At the RPBE level, Ti substituting for Cu at the (112)[1-10] symmetric tilt grain boundary in θ-CuAl2 (1.21 solute atoms per nm²) (remark: not checked against measurements; may include another fault beside the boundary; a lower structure may exist) shows a most-stable-site segregation energy, bulk CuAl2 same-site reference, negative when bound of -1.15 eV.